DFT results

VCuZn6 (P4/mmm)
functional: r²SCAN
electrons per atom (filled shells, V 3d): 4.3
band centre from the Fermi level (filled shells, V 3d): -1.49 eV
electrons per atom (filled shells, Cu 3d): 9.8
band centre from the Fermi level (filled shells, Cu 3d): -3.53 eV
electrons per atom (filled shells, Zn 3d): 10
band centre from the Fermi level (filled shells, Zn 3d): -7.76 eV

La2Cu3SnGe4 (P-4m2)
functional: r²SCAN
electrons per atom (filled shells, La 5d): 2.2
band centre from the Fermi level (filled shells, La 5d): -3.17 eV
electrons per atom (filled shells, La 4f): 0.2
band centre from the Fermi level (filled shells, La 4f): -1.81 eV
electrons per atom (filled shells, Cu 3d): 9.7
band centre from the Fermi level (filled shells, Cu 3d): -3.65 eV

C2H2N4O12 (P2_1/c)
functional: r²SCAN+rVV10
electrons per atom (filled shells, C 2p): 2.3
band centre from the valence band top (filled shells, C 2p): -5.86 eV
electrons per atom (filled shells, H 1s): 0.7
band centre from the valence band top (filled shells, H 1s): -5.08 eV
electrons per atom (filled shells, N 2p): 2.0
band centre from the valence band top (filled shells, N 2p): -7.45 eV

MgCdMnCl6 (P4_2nm)
functional: r²SCAN+U
electrons per atom (filled shells, Cd 4d): 10
band centre from the valence band top (filled shells, Cd 4d): -7.04 eV
electrons per atom (filled shells, Mn 3d): 5.2
band centre from the valence band top (filled shells, Mn 3d): -2.57 eV
electrons per atom (filled shells, Cl 3p): 5.7
band centre from the valence band top (filled shells, Cl 3p): -2.02 eV

BaAuSb (P-6m2)
functional: r²SCAN+rVV10
electrons per atom (filled shells, Sb 5p): 4.4
band centre from the Fermi level (filled shells, Sb 5p): -2.82 eV

MgAg4Zn3 (P4/mmm)
functional: r²SCAN
electrons per atom (filled shells, Ag 4d): 9.9
band centre from the Fermi level (filled shells, Ag 4d): -5.42 eV
electrons per atom (filled shells, Zn 3d): 10
band centre from the Fermi level (filled shells, Zn 3d): -7.78 eV

La2Ni4GeP3 (P4mm)
functional: r²SCAN
electrons per atom (filled shells, La 5d): 2.3
electrons per atom (filled shells, La 4f): 0.2
band centre from the Fermi level (filled shells, La 4f): -2.29 eV
electrons per atom (filled shells, Ni 3d): 8.9
band centre from the Fermi level (filled shells, Ni 3d): -2.17 eV
electrons per atom (filled shells, Ge 4s): 1.4

NaCePu2Se4 (P2/m)
functional: r²SCAN+rVV10
electrons per atom (filled shells, Ce 5d): 1.9
electrons per atom (filled shells, Ce 4f): 1.2
band centre from the Fermi level (filled shells, Ce 4f): -0.69 eV
electrons per atom (filled shells, Pu 6d): 2.0
electrons per atom (filled shells, Pu 5f): 5.5
band centre from the Fermi level (filled shells, Pu 5f): -0.86 eV

C13H21NO3 (P2_1)
functional: r²SCAN+rVV10
electrons per atom (filled shells, C 2p): 2.8
band centre from the valence band top (filled shells, C 2p): -4.89 eV
electrons per atom (filled shells, H 1s): 0.7
band centre from the valence band top (filled shells, H 1s): -4.89 eV
electrons per atom (filled shells, O 2p): 4.5
band centre from the valence band top (filled shells, O 2p): -3.80 eV

Nb2Co6B (Fm-3m)
functional: r²SCAN
electrons per atom (filled shells, Nb 4d): 4.2
band centre from the Fermi level (filled shells, Nb 4d): -3.34 eV
electrons per atom (filled shells, Co 3d): 7.9
band centre from the Fermi level (filled shells, Co 3d): -2.32 eV
electrons per atom (filled shells, B 2p): 2.8
band centre from the Fermi level (filled shells, B 2p): -5.00 eV

Ni3MnTe8 (C2/m)
functional: r²SCAN+rVV10
electrons per atom (filled shells, Ni 3d): 8.8
band centre from the Fermi level (filled shells, Ni 3d): -2.56 eV
electrons per atom (filled shells, Mn 3d): 5.6
band centre from the Fermi level (filled shells, Mn 3d): -3.41 eV
electrons per atom (filled shells, Te 5s): 1.9
band centre from the Fermi level (filled shells, Te 5s): -11.73 eV

Pt6BBi2 (C2/m)
functional: r²SCAN
electrons per atom (filled shells, Pt 5d): 9.0
band centre from the Fermi level (filled shells, Pt 5d): -3.51 eV
electrons per atom (filled shells, B 2p): 2.4
band centre from the Fermi level (filled shells, B 2p): -5.39 eV
electrons per atom (filled shells, Bi 6s): 1.9
band centre from the Fermi level (filled shells, Bi 6s): -11.13 eV

MgGa6Sn (P4/mmm)
functional: r²SCAN
electrons per atom (filled shells, Ga 4s): 1.3
band centre from the Fermi level (filled shells, Ga 4s): -5.38 eV
electrons per atom (filled shells, Ga 4p): 2.0
band centre from the Fermi level (filled shells, Ga 4p): -4.02 eV
electrons per atom (filled shells, Sn 5s): 1.5
band centre from the Fermi level (filled shells, Sn 5s): -6.47 eV

BaPdPtZn (R3m)
functional: r²SCAN
electrons per atom (filled shells, Zn 3d): 10
band centre from the Fermi level (filled shells, Zn 3d): -7.14 eV

C18H12N2O6 (P-1)
functional: r²SCAN+rVV10
electrons per atom (filled shells, N 2p): 1.9
band centre from the valence band top (filled shells, N 2p): -8.05 eV

Ba5V5O14 (C2/m)
functional: r²SCAN+U
electrons per atom (filled shells, Ba 5p): 5.9
band centre from the valence band top (filled shells, Ba 5p): -13.13 eV
electrons per atom (filled shells, V 3d): 3.1
band centre from the valence band top (filled shells, V 3d): -3.95 eV
electrons per atom (filled shells, O 2p): 5.0
band centre from the valence band top (filled shells, O 2p): -4.82 eV

Rb3K3Te4Se2 (P-62m)
functional: r²SCAN+rVV10
electrons per atom (filled shells, Rb 4p): 6.0
band centre from the valence band top (filled shells, Rb 4p): -11.07 eV
electrons per atom (filled shells, K 3p): 6.0
band centre from the valence band top (filled shells, K 3p): -13.99 eV
electrons per atom (filled shells, Te 5s): 1.8
band centre from the valence band top (filled shells, Te 5s): -10.16 eV

VWMn2 (P4/mmm)
functional: r²SCAN
electrons per atom (filled shells, V 3d): 3.9
band centre from the Fermi level (filled shells, V 3d): -2.12 eV
electrons per atom (filled shells, W 5d): 5.1
band centre from the Fermi level (filled shells, W 5d): -2.80 eV
electrons per atom (filled shells, Mn 3d): 5.8
band centre from the Fermi level (filled shells, Mn 3d): -2.44 eV

spinel Co2SiO4
functional: r²SCAN+U
electrons per atom (filled shells, Co 3d): 7.2
band centre from the valence band top (filled shells, Co 3d): -2.91 eV
electrons per atom (filled shells, Si 3p): 0.9
band centre from the valence band top (filled shells, Si 3p): -5.53 eV
electrons per atom (filled shells, O 2p): 5.2
band centre from the valence band top (filled shells, O 2p): -3.99 eV

Hf9Mo4B (P6_3/mmc)
functional: r²SCAN
electrons per atom (filled shells, Hf 5d): 2.9
band centre from the Fermi level (filled shells, Hf 5d): -1.82 eV
electrons per atom (filled shells, Mo 4d): 5.3
band centre from the Fermi level (filled shells, Mo 4d): -2.15 eV
electrons per atom (filled shells, B 2p): 2.8
band centre from the Fermi level (filled shells, B 2p): -2.47 eV

C9H10N4O3 (P-1)
functional: r²SCAN+rVV10
electrons per atom (filled shells, N 2p): 3.5
band centre from the valence band top (filled shells, N 2p): -5.63 eV

HfMnPt6 (P4/mmm)
functional: r²SCAN
electrons per atom (filled shells, Hf 5d): 2.9
band centre from the Fermi level (filled shells, Hf 5d): -3.80 eV
electrons per atom (filled shells, Mn 3d): 5.4
band centre from the Fermi level (filled shells, Mn 3d): -2.88 eV
electrons per atom (filled shells, Pt 5d): 9.0
band centre from the Fermi level (filled shells, Pt 5d): -3.50 eV

C18H28N4O2S2Si (P-1)
functional: r²SCAN+rVV10
electrons per atom (filled shells, C 2p): 2.8
band centre from the valence band top (filled shells, C 2p): -4.75 eV
electrons per atom (filled shells, O 2p): 4.7
band centre from the valence band top (filled shells, O 2p): -4.62 eV
electrons per atom (filled shells, S 3p): 4.3
band centre from the valence band top (filled shells, S 3p): -1.85 eV

ordered Hf0.5Zr0.5GeSb (P4mm)
functional: r²SCAN
electrons per atom (filled shells, Hf 5d): 3.2
band centre from the Fermi level (filled shells, Hf 5d): -2.34 eV
electrons per atom (filled shells, Zr 4d): 3.2
band centre from the Fermi level (filled shells, Zr 4d): -2.03 eV
electrons per atom (filled shells, Ge 4s): 1.4
band centre from the Fermi level (filled shells, Ge 4s): -8.42 eV

CuNiPdO4 (Imma)
functional: r²SCAN+U
electrons per atom (filled shells, O 2p): 5.0
band centre from the valence band top (filled shells, O 2p): -4.17 eV

C20H22AuF6N2O6Sb (P-1)
functional: r²SCAN+rVV10
electrons per atom (filled shells, Sb 5s): 0.6
band centre from the valence band top (filled shells, Sb 5s): -9.74 eV
electrons per atom (filled shells, Sb 5p): 0.8
band centre from the valence band top (filled shells, Sb 5p): -6.62 eV
electrons per atom (filled shells, C 2p): 2.6
band centre from the valence band top (filled shells, C 2p): -5.32 eV

AuZn11In (C2/m)
functional: r²SCAN
electrons per atom (filled shells, In 5p): 2.9
band centre from the Fermi level (filled shells, In 5p): -3.53 eV

La8Ir3Te4Se (R-3m)
functional: r²SCAN+rVV10
electrons per atom (filled shells, La 5d): 2.0
band centre from the Fermi level (filled shells, La 5d): -2.85 eV
electrons per atom (filled shells, La 4f): 0.2
band centre from the Fermi level (filled shells, La 4f): -2.32 eV
electrons per atom (filled shells, Ir 5d): 8.1
band centre from the Fermi level (filled shells, Ir 5d): -2.58 eV

Cs2VF6 (Cmcm)
functional: r²SCAN+U
electrons per atom (filled shells, Cs 5p): 6.0
band centre from the valence band top (filled shells, Cs 5p): -6.67 eV
electrons per atom (filled shells, V 3d): 2.7
band centre from the valence band top (filled shells, V 3d): -4.04 eV
electrons per atom (filled shells, F 2p): 5.6
band centre from the valence band top (filled shells, F 2p): -3.89 eV

Y6AmO12 (R-3)
functional: r²SCAN
electrons per atom (filled shells, Y 4d): 1.2
band centre from the valence band top (filled shells, Y 4d): -2.31 eV
electrons per atom (filled shells, Am 6d): 1.5
band centre from the valence band top (filled shells, Am 6d): -3.45 eV
electrons per atom (filled shells, Am 5f): 5.7
band centre from the valence band top (filled shells, Am 5f): -1.65 eV

Ba2GeSb2 (C2/m)
functional: r²SCAN+rVV10
electrons per atom (filled shells, Ba 5p): 6.0
band centre from the Fermi level (filled shells, Ba 5p): -13.74 eV
electrons per atom (filled shells, Ge 4s): 1.6
band centre from the Fermi level (filled shells, Ge 4s): -8.41 eV
electrons per atom (filled shells, Ge 4p): 2.9
electrons per atom (filled shells, Sb 5s): 1.7

Hg-1212 (Ba2CaCu2HgO6)
functional: r²SCAN+U
electrons per atom (filled shells, Ba 5p): 5.9
band centre from the valence band top (filled shells, Ba 5p): -11.68 eV
electrons per atom (filled shells, Cu 3d): 9.2
band centre from the valence band top (filled shells, Cu 3d): -4.00 eV
electrons per atom (filled shells, Hg 5d): 9.6
band centre from the valence band top (filled shells, Hg 5d): -7.80 eV